DFT results

Pt2Ni3B2 (C2/m), neutral Ni-site vacancy (VNi) (4-fold site), supercell of 35 atoms
functional: r²SCAN+rVV10
density of states within about 0.4 eV of the Fermi level: 0.546 states/eV per atom